ScTaC2 (R-3m), (11-20) surface, 9.5 Å film by GGA-PBEsol -> DOS within ~0.2 eV of EF 0.293 states/eV per atom